First-principles data

Within HSE06-D3(BJ)//r2SCAN+rVV10 with a ωB97M-V cluster correction, the reaction GeH3C4H9(g) → GeH2C4H9* + H* (dissociative adsorption) at the two atoms of one dimer (bare Ge and bare Ge) on otherwise H-covered Ge(001)-2×1 (2.56 nm² cell) (remark: r2SCAN+rVV10 missed its lab check on barriers) is found to have an activation barrier from the adsorbed state of 0.65 eV, a TS energy vs. separated reactants of -0.01 eV, a reverse activation energy of 2.13 eV and an E_a,overall (largest energy increase from any state to a later one) of 0.65 eV.

Cl2 adsorbed on GaN(0001), with NH2 on three in four of the top Ga atoms and NH3 on the rest (coverage 0.95 per nm², intact) was studied in r2SCAN+rVV10 (remark: the slab has an unscreened polarization field), where its adsorption-induced deformation energy of the surface equals 0.37 eV, its adsorbate distortion energy equals 0.32 eV, its adsorbate-surface interaction energy E_int at the adsorbed geometry equals -1.30 eV, its ΔE_c,nl on adsorption (nonlocal dispersion term) equals -0.16 eV, its ΔE_ZPE on adsorption equals 0.02 eV and its highest normal-mode wavenumber of the adsorbate in the harmonic approximation equals 335 cm^-1.

Within rev-vdW-DF2, a CoCl2 adsorbate on Si-terminated CoSi2(111) bearing 5.4 Co atoms nm⁻² (supercell area of 1.12 nm²) (remark: this method missed its lab check on clean surfaces) is found to have a binding energy to the surface (negative if bound) of -3.98 eV and a change in E_ads with respect to the pristine surface (positive = less strongly bound) of -0.43 eV.

the gas-phase dissociation TeMe(OtBu)⁻ → Te(OtBu) + CH3⁻ was studied in ωB97M-V//ωB97X-D3(BJ) (remark: not checked against measurements), where its fragmentation energy at 0 K equals 2.72 eV.

Within PBEsol on r2SCAN geometries, one impact of a neutral 50 eV Ar atom on F-bearing amorphous SiO2, rearranged (θ = 0°, impact point 0.1 Å from the uppermost Si atom, impact parameter 0.89 Å to an F at +0.8 Å and 0.10 Å to an Si at −0.4 Å relative to the top, T_s = 0 K, at the instant of maximum projectile force) (remark: not checked against measurements; one trajectory, not a mean; a learned potential made the glass) is found to have an E_pot − E_pot(slab at rest, projectile at ∞) of 15.01 eV.

SiI3N(CH3)2* → N(CH3)2* + SiI3* on the Si-terminated C49-TiSi2(021) surface (a < c < b) was studied in harmonic transition-state theory on rev-vdW-DF2 (remark: this method missed its lab check on barriers; the surface itself rearranges; an adsorbate has partly split; only an estimate, as no saddle converged), where its 300 °C reverse rate constant per site at unit coverages, log10(k/s⁻¹) equals -9.5.

Within B3LYP-D4/C-PCM, the second intermediate in the aqueous cleavage of the Si-Si bond of SiH3-SiH3 (a cluster model of silicon) by OH⁻ (no further explicit waters, etchant at 1 mol/L, associative path; at this point: with the bond broken and a new group on the center) is found to have a distance between the central Si and the leaving Si of 4.175 Å, an internuclear separation R(Si–O) of the new bond of 1.650 Å and a new bond–leaving group bond angle of 47 degrees.

An N atom (bonded to 2 C and Zr; one of 2 alike) of intact adsorbed Zr(NEtMe)4 on bare monoclinic ZrO2(-111) (coverage 0.75 per nm²) was studied in r2SCAN+rVV10, where its d_min(N–C) equals 1.44 Å, its max. N-C bond distance equals 1.46 Å, its r(N-Zr) equals 2.10 Å and its height above the topmost non-hydrogen atom of the adsorbate-free surface equals 2.6 Å.

Within LC-ωPBE-D3(BJ)/SMD//B3LYP-D4, the splitting of the silicon model compound SiH(SiH3)2-SiH3 at the Si-Si bond by HF in water (1 M etchant, no further explicit water, direct path not via an adduct) (remark: this method missed its lab check; the change with temperature is unreliable) is found to have a log10 of the Eyring rate constant per bond (s⁻¹) at 80 °C and 1 M etchant of -16.4.

BCl3 adsorbed on bare amorphous HfO2 (coverage 0.84 per nm², intact) was studied in r2SCAN+rVV10 (remark: one small patch, and a learned potential made the glass; at best metastable, as a reacted form is lower in r2SCAN+rVV10), where its shortest Cl_ads–Hf_surf bond distance equals 2.69 Å, its shortest B_ads–O_surf bond distance equals 1.42 Å and its largest change in d(B–Cl) from the free to the adsorbed molecule equals 0.193 Å.

The F–S complex (F_i–S_C) in 4H-silicon carbide (4H polytype, charge +1, on the C site with 4 Si at 1.88 to 1.90 Å, atom: F with 3 Si at 1.91 to 1.93 Å, 1 S at 2.23 Å and 5 C at 2.29 to 2.35 Å, part of the defect) was studied in HSE06 ΔSCF on r2SCAN geometries (remark: such values missed their lab check, which had only other elements), where its F 1s BE shift referenced to the fluorine-on-carbon defect with charge +1 equals -2.11 eV.

gaseous AsOCl2 (name: dichlorooxoarsenic) was studied in binary-encounter-Bethe (BEB) theory on G0W0 levels//ωB97X-D3(BJ) (remark: not checked against measurements), where its energy of the electron-impact ionisation cross-section maximum equals 74 eV.

Within rev-vdW-DF2, an ordered monolayer of the carboxylic acid C12H24O3 (R-COOH → RCOO* + H*, R = 11-hydroxyundecyl, H* on a surface anion) on bare Cu2O(111) surface (3-molecule cell, 4.84 molecules/nm²) (remark: this kind of calculation missed its lab check; such changes were mostly too negative; a non-stoichiometric surface may be more stable; not every molecule is bonded to the surface; protons moved, so the layer isn't quite the equation's product; includes a rearrangement of the surface) is found to have a work function change upon coating (vacuum level shift, no band bending) of -1.92 eV.

Cl on the As site (Cl_As) in ordered AlSb0.75As0.25 (P-43m) (ordered phase of the alloy) was studied in r2SCAN+rVV10 with HSE06 band edges, where its highest thermodynamically stable charge state equals 2 e and its minimum stable charge q_min equals 0.00 e.

Pt at an interstitial site (Pt_i) in zinc-blende gallium arsenide (charge +1, spin 1/2, about C1 symmetry, nucleus: Ga with 4 As at 2.44 to 2.46 Å, 2.44 Å from the atom with the most spin) was studied in r2SCAN on HSE06 geometries (remark: the isotropic part lacks core polarization; in a test radical the isotropic part was over 25% off the all-electron value), where its A_iso(⁶⁹Ga) equals -33.2 MHz and its axial hyperfine coupling constant b of ⁶⁹Ga (with A∥ = a + 2b) equals -1.67 MHz.

gaseous Pd(OH)(hfac)⁺ (doublet, cation of: (hexafluoroacetylacetonato)(hydroxo)palladium) was studied in ωB97X-D3(BJ), where its Pd partial atomic charge (Hirshfeld) equals 0.94 e, its Hirshfeld partial charge of the OH fragment equals 0.04 e, its summed Hirshfeld atomic charges of the hexafluoroacetylacetonato ligand equals 0.02 e, its Pd Hirshfeld spin population equals 0.37, its Hirshfeld spin population on the hydroxo ligand equals 0.58 and its Hirshfeld-partitioned spin on the 1,1,1,5,5,5-hexafluoropentane-2,4-dionato ligand equals 0.05.

Within RPBE//r2SCAN+rVV10, the etch step (*N)2(*NH)Ti(NH2) + HCl(g) → (*N)2(*NH)TiCl + NH3(g) (HCl replacing NH2; Ti in place of the reacting Si atom) on NH2/NH-terminated β-Si3N4(0001) (6.0 NH2/nm², 6.0 NH/nm²) (cell area 1.50 nm²) (remark: r2SCAN+rVV10 missed its lab check on barriers; a higher saddle may lie on the way; the saddle covers only a later part of the step; the saddle covers only part of the step) is found to have a backward barrier from the surface-bound products of 0.19 eV.

Within r2SCAN, platinum cobalt oxide (R-3m) (delafossite structure, in shear on (0001) along [01-10], other stresses relaxed) is found to have a volume strain ε_V under 1.4% applied shear strain of 0.0 %, a volume strain ε_V under 3.5% applied shear strain of 0.0 %, a volume strain ε_V under 7% applied shear strain of -0.1 %, a volume strain ε_V under 10.5% applied shear strain of -0.3 %, a volume strain ε_V under 14% applied shear strain of -0.5 % and a volume strain ε_V under 17.5% applied shear strain of -0.8 %.

One impact of a neutral 50 eV Ar atom on clean Si0.5Ge0.5(100)-p(2×2) surface with buckled dimers (incidence angle 0° from the normal, aiming point displaced 0.1 Å from the centre of the widest gap between the outermost atoms, closest approach of the incident line 0.51 Å to Ge 2.9 Å down and 1.52 Å to Ge 4.3 Å down from the top, substrate temperature 0 K, at the moment of largest force on the projectile) was studied in r2SCAN+rVV10 on r2SCAN geometries (remark: not checked against measurements; one trajectory, not a mean), where its E_pot − E_pot(slab at rest, projectile at ∞) equals 28.72 eV.

tetragonal (P42/nmc) Hf0.5Zr0.5O2 with Sc on 6.25% of the cation sites and W on 3.12% of the cation sites (stress-free, one quasi-random Zr15Hf14Sc2WO64 cell) was studied in r2SCAN+rVV10 (remark: this method missed its lab check), where its energy relative to the polar orthorhombic Pca2_1 phase equals 44.7 meV per formula unit.

Within LAK on r2SCAN geometries, a Ga atom (bonded to 4 O at 1.80 to 1.89 Å) in amorphous Ga-Zn oxide (Ga:Zn = 1:1) (defect-free, quenched sample 4) (remark: such values missed their lab check; a learned potential made the glass) is found to have a ⁷¹Ga NMR quadrupolar coupling parameter C_Q of 18.9 MHz.

Ir on Al's site in α-AlF3 (R-3c) was studied in DD-RSH-CAM (remark: this charge state isn't settled), where its nearest-neighbour Ir–F distance, charge state +1 equals 1.88 Å, its Ir off-site displacement, q = +1 equals 0.00 Å, its nearest-neighbour Ir–F distance, charge state 0 equals 1.95 Å, its Ir off-site displacement, q = 0 equals 0.00 Å, its nearest-neighbour Ir–F distance, charge state -1 equals 2.00 Å and its Ir off-site displacement, q = -1 equals 0.01 Å.

Al-doped antipolar orthorhombic Pbca Hf0.5Zr0.5O2 with 12.5% Al on the cation sites and 3.12% charge-compensating O vacancies on the O sites (epitaxially strained to the (001) plane of the polar phase at 0% biaxial strain, in its own lowest-energy orientation, single Hf14Zr14Al4O62 SQS) was studied in HSE06 on r2SCAN+rVV10 geometries (remark: not checked against measurements; a more distorted form of the stress-free polar phase is lower), where its energy above the polar Pca2_1 film equals 7.4 meV per formula unit.

Within DD-PBE0 on HSE06 geometries, the Sc–Ga complex (Sc_Mg–Ga_Mg) in magnesium oxide (Fm-3m) (charge -1, spin 1/2, about C2v symmetry, nucleus: Ga with 6 O at 2.19 to 2.44 Å, part of the defect, 2.71 Å from the atom with the most spin) (remark: the isotropic part lacks core polarization) is found to have an A_iso(⁶⁹Ga) of -611 MHz and an axial hyperfine coupling constant b of ⁶⁹Ga (with A∥ = a + 2b) of -8.76 MHz.

aqueous hydrolysis of the Si-O bond of SiF2-O in the ring SiF2O(SiH2O) (a cluster model of strained SiO2), assisted by H3PO4 (extra explicit waters: 3, etchant: 1 M, mechanism: associative) was studied in LC-ωPBE-D3(BJ)/SMD//B3LYP-D4 (remark: this method missed its lab check; the change with temperature is unreliable; rough, as its top isn't a saddle), where its log10 of the Eyring rate constant per bond (s⁻¹) at 80 °C and 1 M etchant equals 7.2 and its log10 of the Eyring rate constant per bond (s⁻¹) at 160 °C and 1 M etchant equals 6.7.

the reaction Cu(hfac)(vtms)* → Cu(CF3C(O)CC(CF3)O)(vtms)* + H* on Al-terminated θ-CuAl2(001) precovered with 13.7 H per nm² (1.83 nm² cell, hfac: hexafluoroacetylacetonate, vtms: vinyltrimethylsilane, SiC5H12) was studied in RPBE//rev-vdW-DF2 (remark: the surface itself rearranges; the layer rearranges into a higher form than its reference, and a lower one may exist; it may split as it lands; the barrier may be far too high, as the path may not begin at the reactant's lowest pose; may include a further rebuilding of the surface), where its forward activation barrier from the adsorbed reactant equals 3.48 eV.

Within transition-state theory on rev-vdW-DF2//r2SCAN+rVV10, the reaction GeH3CH3(g) → GeH2CH3* + H* (dissociative adsorption; GeH2CH3 goes to the Si rest atom and H to the Si adatom) at an adatom and the nearest rest atom (bare Si and bare Si) on clean silicon (111) surface with a 2×2 array of adatoms (1.54 nm² supercell) (remark: r2SCAN+rVV10 missed its lab check on barriers) is found to have a log10(k/s⁻¹) from the adsorbed state at 800 °C of 8.5 and a log10(k/s⁻¹) from the adsorbed state at 1000 °C of 9.0.

Within HSE06, a V_O–F pair near the orthorhombic Hf0.5Zr0.5O2(100)/amorphous SiO2 heterointerface (1.9 Å deep in a-SiO2, measured from interface 1) (remark: one site in one model; this method missed its lab check) is found to have an A_iso(29Si) of the atom with the highest spin population, q = 0 of -1455.9 MHz.

Within r2SCAN+rVV10, the ligand transfer F* + TiCl4 → Cl* + TiFCl3, which hands Cl to a top Ga atom (originally bonded to 3 F and 2 O; already with 1 Cl in place of as many F) on fluorine-passivated β-Ga2O3(010) with 11.6 fluorine atoms per nm² (1.37 nm² supercell) (remark: not checked against measurements; the ligand ends on another atom; the surface is metastable, as it has a lower form) is found to have an energy change from the most tightly bound state found to the separated products of 1.49 eV.

Within harmonic transition-state theory on optB88-vdW//rev-vdW-DF2, the reaction AlH(CH3)2* → Al(CH3)2* + H* on Al-terminated Al3Ta(110) precovered with 8.6 Cl per nm² (1.4 nm² cell) (remark: the same calculation in rev-vdW-DF2 missed its lab check on clean surfaces' barriers; the surface itself rearranges; the layer rearranges into a lower form than its reference; the layer has a lower arrangement that the search missed; counts from the reactant's rearranged layer; may include a further rebuilding of the surface; the barrier may be too low, as DFT didn't follow the whole path) is found to have a log10 k_f(200 °C) in s⁻¹ of 12.3, a log10 k_f(300 °C) in s⁻¹ of 12.5 and a log10 k_f(400 °C) in s⁻¹ of 12.6.

the polar Pca2₁ phase of ZrO2 with 6.25 cat.% Sc and 3.12 cat.% W (fully relaxed, single Zr29Sc2WO64 SQS) was studied in HSE06 (remark: not checked against measurements), where its mean electronic dielectric constant equals 4.71.

Within HSE06 on r2SCAN geometries, an O atom (bonded to 1 In and 3 Zn; 2.77 Å from the defect) at an O vacancy (charge 0; the missing O was bonded to 4 Zn; nearest metals Zn at 1.2 Å, Zn at 1.5 Å, Zn at 2.6 Å, Zn at 3.0 Å and Zn at 3.0 Å) in In-Zn-O in the amorphous phase (In:Zn at. ratio 1:3) (remark: such values missed their lab check; a learned potential made the glass; it may ionize in a larger cell; includes a lasting rearrangement of the glass) is found to have a C_Q(¹⁷O) of 2.81 MHz.